First-principles data

compound  space group  system  method  remark  result
reidite (zirconium silicate)  I41/a, tetragonal  C on the O site (CO), substituted fraction x = 1/16  AM05  -  net spin magnetization integrated over the cell 2 μB; largest on-site spin moment 1.083 μB
CuAsO4  C2/c  N substituting for O (site 2 of 2), 6.25% N  LDA+U  -  net spin magnetization integrated over the cell 1 μB; largest on-site spin moment 0.841 μB
orthorhombic Sc2InF7  Cmmm, orthorhombic  Zr on the Sc site (ZrSc), substituted fraction x = 1/8  r2SCAN  -  net spin magnetization integrated over the cell 1 μB; largest on-site spin moment 0.402 μB
rhombohedral NaSr3RuO6  R-3c, rhombohedral  Fe on the Ru site (FeRu), substituted fraction x = 1/4  PBEsol  not the ground state  net spin magnetization integrated over the cell 12 μB; largest on-site spin moment 2.307 μB
rhombohedral Al6BP7  R3m, rhombohedral  Se on the P site (SeP) (site 4 of 7), substituted fraction x = 1/21  BEEF-vdW  doubtful  net spin magnetization integrated over the cell 0.483 μB; largest on-site spin moment 0.007 μB
hexagonal Ga2S3  P61  C substituting for S (site 3 of 3), 1 in 18  mBEEF  -  net spin magnetization integrated over the cell 2 μB; largest on-site spin moment 0.866 μB
monoclinic SrPS3  P21/c, monoclinic  Sn on the P site (SnP), 12.5% Sn doping  r2SCAN  -  net spin magnetization integrated over the cell 1 μB; largest on-site spin moment 0.104 μB
cubic thallium manganese chloride  -  neutral Cl-site vacancy (VCl), 30-atom supercell  r2SCAN  doubtful  net spin magnetization integrated over the cell 0.111 μB; largest on-site spin moment 4.486 μB
rhombohedral antimony telluride  R-3m, rhombohedral  Nb on the Sb site (NbSb), substituted fraction x = 1/14  TM  -  net spin magnetization integrated over the cell 1.999 μB; largest on-site spin moment 1.260 μB
rhombohedral lithium niobate  R3c, rhombohedral  Zn on the Li site (ZnLi), substituted fraction x = 1/8  LDA  doubtful  net spin magnetization integrated over the cell 0.011 μB; largest on-site spin moment 0.002 μB
monoclinic Rb2SnSb2  C2/c, monoclinic  S on the Sb site (SSb), substituted fraction x = 1/12  r2SCAN  -  net spin magnetization integrated over the cell 1 μB; largest on-site spin moment 0.148 μB
triclinic RbGaBr6  P1, triclinic  Te on the Br site (TeBr) (site 3 of 6), substituted fraction x = 1/18  DD-r2SCANH  -  net spin magnetization integrated over the cell 1 μB; largest on-site spin moment 0.627 μB
triclinic Rb6Zn3PTe5  P-1, triclinic  far configuration  PBEsol  -  net spin magnetization integrated over the cell 2 μB; largest on-site spin moment 0.379 μB; pairwise interaction energy ΔE_int (positive = repulsive) 0.010 eV
monoclinic SrCuCrS3  P21/m, monoclinic  neutral Sr-site vacancy (VSr), 24-atom supercell  r2SCAN+rVV10  doubtful: the moment doesn't fit the electron count, so bands are partly filled on this k-mesh  net spin magnetization integrated over the cell 10.67 μB; largest on-site spin moment 2.896 μB
orthorhombic chromium dioxide  Pnma, orthorhombic  S on the O site (SO) (site 2 of 2), 12.5% S doping  LAK  doubtful: the k-mesh, or the interpolation on it, may be too coarse  net spin magnetization integrated over the cell 8.511 μB
huanzalaite (magnesium tungstate)  -  Bi on the W site (BiW), substituted fraction x = 1/8  LDA  -  net spin magnetization integrated over the cell 0.999 μB; largest on-site spin moment 0.223 μB
hexagonal Na6FeS4  P63mc, hexagonal  Sb on the Fe site (SbFe), substituted fraction x = 1/4  r2SCAN  -  net spin magnetization integrated over the cell 11 μB; largest on-site spin moment 3.207 μB
rhombohedral Mn2InTaO6  R3, rhombohedral  neutral Ta antisite on the In site (TaIn), 40-atom supercell  PBEsol  -  net spin magnetization integrated over the cell 1.999 μB; largest on-site spin moment 4.059 μB
triclinic GaAl2N2P  P1, triclinic  neutral Al-site vacancy (VAl) (site 2 of 4), 24-atom supercell  r2SCAN+rVV10  doubtful  net spin magnetization integrated over the cell 0.500 μB; largest on-site spin moment 0.229 μB
monoclinic WMo3S2Se6  Pm, monoclinic  Ta on the Mo site (TaMo) (site 2 of 3), substituted fraction x = 1/6  HSE06  doubtful  net spin magnetization integrated over the cell 0.500 μB; largest on-site spin moment 0.086 μB
4H-zinc sulfide  P63mc, hexagonal  Sc on the Zn site (ScZn) (site 2 of 2), substituted fraction x = 1/16  OFR2  doubtful: the moment doesn't fit the electron count, so bands are partly filled on this k-mesh  net spin magnetization integrated over the cell 0.891 μB; largest on-site spin moment 0.519 μB
monoclinic CdInGaO4  Cm, monoclinic  N on the O site (NO) (next to 2 Cd, 1 Ga and 1 In), substituted fraction x = 1/16  LDA  -  net spin magnetization integrated over the cell 1.025 μB; largest on-site spin moment 0.579 μB
wolframite-type indium niobate  -  Te on the In site (TeIn), substituted fraction x = 1/4  r2SCAN+rVV10  -  net spin magnetization integrated over the cell 1 μB; largest on-site spin moment 0.182 μB
rhombohedral K3CuC4N4  R3c, rhombohedral  neutral N-site vacancy (VN) (site 1 of 2), 24-atom supercell  MS0  -  net spin magnetization integrated over the cell 3 μB; largest on-site spin moment 1.144 μB